Compound	Case	Method	Remark	Ground-state intrinsic atomic orbital (IAO) charge on the silicon atom [e]
SiO2/Si(110) stack (structure 2)	Si atom (bonded to 2 O at 1.64 Å and 2 Si at 2.34 Å; 1.5 Å into the Si from the interface) in a stack	HSE06	one small model of the interface	1.06